{"compound": "amorphous form of InGaZnO₄", "system": "In atom (bonded to 4 O and 1 H; to 5 O without the defect; 2.00 Å from the defect) at interstitial H (charge -1; as H on metal; nearest metals Ga at 1.8 Å, In at 2.0 Å, Zn at 2.3 Å, Ga at 2.9 Å and In at 3.2 Å)", "method": "r2SCAN", "remark": "such values missed their lab check, which had only other elements; a learned potential made the glass; usually not the lowest form at this charge; includes a lasting rearrangement of the glass", "quadrupole coupling C_Q of ¹¹⁵In [MHz]": 286, "field-gradient asymmetry η": 0.86}